{"compound": "Na3Mn2OsO6", "space_group": "C2/m", "method": "r2SCAN+U", "ΔEf [eV per atom]": -1.80}